Simulation summary

[PBEsol ΔSCF on r2SCAN+rVV10 geometries] clean (111) surface of iridium, surface Ir atom (bonded to 9 Ir, and to Si of the adsorbate; 0.1 Å above the adsorbate-free surface's top heavy atom) beside reacted SiH3 (split into SiH (on Ir) and 2 × H (on Ir)), at a coverage of 0.98/nm² (remark: its lab check passed, but had no case like this; other products may be lower): core-level Ir 4f7/2 binding energy (from the Fermi level, calibrated to one measured line) = 60.43 eV, core-level Ir 4f7/2 binding-energy shift (relative to the substrate's own line) = -0.38 eV
[r2SCAN ΔSCF on r2SCAN+rVV10 geometries] pristine IrO2 (110) facet, surface Ir atom (bonded to 5 O; 1.3 Å below the surface's top heavy atom; one of 6 alike) (remark: its lab check passed, but had no case like this; the thin slab distorts; its calibration, in a metal, may not carry over): core-level Ir 4f7/2 binding energy (from the Fermi level, calibrated to one measured line) = 61.34 eV